Simulation summary

| compound | symmetry | system | theory | remark | energy relative to the ferromagnetic start [meV per V atom] |
|---|---|---|---|---|---|
| orthorhombic VLaO3 | - | spin polarization neglected | PBEsol | doubtful: it includes the strain energy of another functional's geometry | 106.8 |
| VWO4 | Pmma | spin polarization neglected | PBE | doubtful | 166.0 |
| Ba2SbVO6 | P4/mmm | no spin | LDA+U | doubtful: it includes the strain energy of another functional's geometry | 894.2 |
| V2In2O3S3 | C2 | spin polarization neglected | r2SCAN | doubtful: it includes the strain energy of another functional's geometry | 752.9 |
| TaVSe4 | P-6m2 | spins antiparallel between neighbouring (0001) planes | vdW-DF-cx | doubtful: it includes the strain energy of another functional's geometry | 3.86 |
| HfVO4 | P21 | no spin | HSE06 | doubtful: it includes the strain energy of another functional's geometry | 930.9 |
| trirutile VTa2O6 | - | spin polarization neglected | PBEsol | doubtful | 462.7 |
| V2WNbO8 | Cmm2 | spin polarization neglected | r2SCAN | doubtful: it includes the strain energy of another functional's geometry | 332.1 |